Within DFT-PBEsol, Al5Ni (space group Immm, no. 71) (at 1.5 GPa) is found to have a density of 3.566 g/cc, a ⟨dNN⟩ of 2.539 Å and a ⟨d⟩ from the Ni site to its 12 NNs of 2.732 Å.